Simulation summary

A freestanding sheet of trigonal FeC6Sn2N6 [P-3] (1 layer) was studied in r2SCAN+D3(BJ) (remark: doubtful), where its hole mass (harmonic mean over directions) equals 2.848 m_e. A (11-20)-oriented surface of rhombohedral Zn2Zr3Sc2 [R3m] (11.9 Å film) was studied in HSE, where its work function equals 3.80 eV. Within MACE-MPA-0 (machine-learned potential), a S-for-N substitution (S_N) in orthorhombic Al4NPAs2 [Pmm2] (1 in 4) is found to have a substitution energy of -0.82 eV. Within r2SCAN+rVV10, a neutral O interstitial in Y3ScIn4N8 [Cm] (32-atom cell, from the pure elements) is found to have a formation energy of -0.07 eV. The (100) surface of AlTiTaO6 [P42nm] (9.2 Å film) was studied in r²SCAN, where its surface energy equals 1.24 J/m². The (100) surface of TaCo2Al5 [I4/mmm] (3.9 Å film) was studied in HSE03 (remark: doubtful: it includes the strain energy of another functional's geometry), where its surface energy equals 1.89 J/m². Within GGA-PBEsol, a (1 0 0)-oriented surface of tetragonal RuThSi3 [I4mm] (8.4 Å film) is found to have a work function of 4.10 eV. A (1 1 0)-oriented surface of cubic SnAgPd2 [Fm-3m] (9.0 Å film) was studied in MACE-MPA-0 (machine-learned potential), where its surface energy equals 0.78 J/m².